First-principles data

We ran r2SCAN with HSE06 band edges on Ge-site Sb in ordered CdSn0.5Ge0.5P2 in I-4, tetragonal and found that its trap level Et − Ev (1+/0) is 1.36 eV and its trap depth Ec − Et (1+/0) is 0.03 eV. When an O vacancy in Ga3O7P in R3m, rhombohedral (Wyck. 9b, frac. coords. 0.23 0.77 0.2) is calculated with hybrid DFT (HSE06) (remark: further charges may be stable), the trap level Et − Ev (2+/0) is 3.28 eV and the trap depth Ec − Et (2+/0) is 2.15 eV.